{"formula": "gas-phase reaction Bi(NMe2)3 + HF → BiF(NMe2)2 + HNMe2", "xc": "ωB97M(2)//PBE0-D3(BJ)", "remark": "not checked against measurements; the reactants first form a complex; the barrier from the reactants' complex may be much higher", "ΔH^‡ at 298 K for one step, referenced to isolated reactants [kJ/mol]": -60.1}
{"formula": "reaction of SiF4 with SiH4 to form SiH3SiF3 and HF in the gas phase", "xc": "PBE0-D3(BJ)//ωB97X-D3(BJ)", "remark": "not checked against measurements", "298 K activation enthalpy for the singlet channel measured from the separated-reactant asymptote [kJ/mol]": 266.5}
{"formula": "the gas-phase reaction SeH(OMe) → SeH2 + HCHO", "xc": "CCSD(T)//ωB97M-V", "remark": "not checked against measurements", "one-step enthalpy of the transition state relative to the reactants at 298 K [kJ/mol]": 245.6}
{"formula": "the gas-phase ligand exchange NbF5 + Si2H6 → NbHF4 + SiH3SiH2F", "xc": "CCSD(T)//ωB97X-D3(BJ)", "remark": "not checked against measurements; its basis overbinds saddles with such heavy atoms, so the barrier is probably too low", "298 K activation enthalpy for the singlet channel measured from the separated-reactant asymptote [kJ/mol]": 70.5}
{"formula": "gas-phase oxidative insertion of Rh(Me-amd)(CO)2 into SiH4 to form RhH(Me-amd)(SiH3)(CO)2", "case": "Me-amd: N,N'-dimethylacetamidinate", "xc": "r2SCAN-D4//ωB97X-D3(BJ)", "remark": "the same calculation in ωB97M-V missed its lab check on activation energies", "298 K activation enthalpy for the singlet channel measured from the separated-reactant asymptote [kJ/mol]": 37.4}
{"formula": "the gas-phase silylation AlCl3 + SiH2Cl2 → Al(SiHCl2)Cl2 + HCl", "xc": "PW6B95-D3(BJ)//ωB97X-D3(BJ)", "remark": "not checked against measurements", "298 K activation enthalpy for the singlet channel measured from the separated-reactant asymptote [kJ/mol]": 157.3}
{"formula": "gas-phase reaction V(NHMe)4 → VH(NHMe)3 + HN=CH2", "xc": "ωB97M-V//PBE0-D3(BJ)", "remark": "not checked against measurements; the saddle lies below the separated products", "one-step enthalpy of the transition state relative to the reactants at 298 K [kJ/mol]": 182.1, "ΔG‡ (298 K, 1 bar), one step [kJ/mol]": 181, "ΔG‡ (500 K, 1 bar), one step [kJ/mol]": 180, "ΔG‡ (700 K, 1 bar), one step [kJ/mol]": 180}
{"formula": "the gas-phase ligand exchange SiHCl3 + Si2H6 → SiH2Cl2 + SiH3SiH2Cl", "xc": "r2SCAN-D4//ωB97X-D3(BJ)", "remark": "not checked against measurements", "298 K activation enthalpy for the singlet channel measured from the separated-reactant asymptote [kJ/mol]": 171.2}
{"formula": "gas-phase reaction ZnCl2 + HF → ZnFCl + HCl", "xc": "ωB97M-V//PBE0-D3(BJ)", "remark": "not checked against measurements; the saddle lies below the separated products; the barrier from the reactants' complex may be much higher", "ΔH^‡ at 298 K for one step, referenced to isolated reactants [kJ/mol]": 33.3, "Gibbs free energy of activation at 298 K and 1 bar (one step, relative to separated reactants) [kJ/mol]": 68, "Gibbs free energy of activation at 500 K and 1 bar (one step, relative to separated reactants) [kJ/mol]": 92, "Gibbs free energy of activation at 700 K and 1 bar (one step, relative to separated reactants) [kJ/mol]": 117}
{"formula": "gas-phase reaction Ge2H6 → GeH(GeH3) + H2", "xc": "PBE0-D3(BJ)", "remark": "the same calculation in ωB97M-V missed its lab check", "one-step enthalpy of the transition state relative to the reactants at 298 K [kJ/mol]": 181.0, "single-step entropy of the transition state relative to the reactants at 298 K and 1 bar [J/(mol K)]": 22}
{"formula": "the gas-phase abstraction TiBr4 + CH3 → TiBr3 + CH3Br", "xc": "PW6B95-D3(BJ)//ωB97X-D3(BJ)", "remark": "the same calculation in ωB97M-V missed its lab check on activation energies", "enthalpic barrier at 298 K from infinitely separated reactants along the doublet reaction path [kJ/mol]": 17.3}
{"formula": "the gas-phase reaction Ge2H6 + H2O → GeH2(GeH3)(OH) + H2", "xc": "ωB97M(2)//PBE0-D3(BJ)", "remark": "not checked against measurements; the barrier from the reactants' complex may be much higher", "ΔH^‡ at 298 K for one step, referenced to isolated reactants [kJ/mol]": 205.2}